Q: What does DFT (r2SCAN) give for CsCo24Ge26 (space group Pm)?
A: The shear modulus G is 34 GPa and the Young's modulus (Y) is 83 GPa.

Task: estimate the r2SCAN+rVV10 result for Ti4Nb2AgHg (space group Pmmm).
Answer: shear modulus G 73 GPa and Young's modulus (Y) 187 GPa

Q: What does r2SCAN+U give for FeCrTeO6 (space group P42nm)?
A: The shear modulus G is 108 GPa and the Young's modulus (Y) is 277 GPa.

Task: estimate the r2SCAN+rVV10 result for ordered Mg0.75Zn0.25BeTe2 (space group P1).
Answer: shear modulus G 24 GPa and Young's modulus (Y) 62 GPa

In experiments on Si (Fd-3m), the shear modulus is 66.2 GPa and the Young's modulus is 160 GPa (300 K, nominal value).
Q: What does DFT (r2SCAN) give for Si (space group C2/m)?
A: The shear modulus G is 54 GPa and the Young's modulus (Y) is 134 GPa.

Task: estimate the DFT (r2SCAN) result for Zr6Co5Bi6 (space group P-4m2).
Answer: shear modulus G 60 GPa and Young's modulus (Y) 154 GPa

Task: estimate the DFT (r2SCAN) result for Y3NiSn3 (space group C2/m).
Answer: shear modulus G 42 GPa and Young's modulus (Y) 107 GPa

Task: estimate the r2SCAN+rVV10 result for Cs2CdTe2 (space group Ibam).
Answer: shear modulus G 5 GPa and Young's modulus (Y) 13 GPa